First-principles data

We ran HSE06 hybrid DFT on Be₂CdZnSe₄ (P3m1) and found that its average electron effective mass is 0.19 m_0.

We ran SCAN0 on NaAlSnTe₂Se₂ (C2) (remark: doubtful: it includes the strain energy of another functional's geometry) and found that its mixing energy relative to NaAlSnSe₄ and NaAlSnTe₄ in the I-4 structure is -0.653 meV/atom.

We ran r²SCAN+rVV10 on VN₂S₆ (R3) (ε_biax = +0.75% in the (0001) plane) and found that its electronic DOS in a window of about ±0.2 eV centered on the Fermi energy is 0.381 states/eV per atom.

We ran vdW-DF2 on ZnPSe₃ (R-3) and found that its cell volume per atom is 26.1 Å^3/atom.

We ran HSE06+D3 on CSbO3 (R-3m) and found that its crystal density is 4.582 g/cm3, its mean nearest-neighbour distance is 1.516 angstrom, its lattice parameter along the a axis is 4.929 angstrom, its c-axis lattice parameter is 18.78 angstrom and its avg. NN distance at the Sb site (6 neighbors) is 2.469 angstrom.

When CaMg₂H₆ (P4/mmm) (ε_biax = +1.6% in the (110) plane) is calculated with DD-RSH-CAM, the calculated band gap is 4.62 eV.

We ran r2SCAN meta-GGA on ScB₂C₂ (I4/mcm) and found that its formation energy is -0.49 eV per atom.

We ran PBEsol+SOC on TiCoAuGa (I-4m2) (at 4 GPa) and found that its magnetic moment is 0.26 μB/atom.

We ran GAM on TiSi (P4/mmm) (lattice parameters set to TiAl values) (remark: without LO-TO splitting) and found that its top zone-centre optical mode is 325 cm-1.

We ran RS-DDH on Na2TeO4 (I4/mmm) and found that its calculated band gap is 4.39 eV.

When NbIrPb (F-43m) is calculated with r2SCAN meta-GGA, the lattice parameter along the a axis is 6.289 angstrom, the crystal density is 13.15 g/cm3 and the mean nearest-neighbour distance is 2.723 angstrom.

When Hf₂Al (I4/mcm) is calculated with r²SCAN+SOC, the electronic DOS in a window of about ±0.2 eV centered on the Fermi energy is 0.930 states/eV per atom.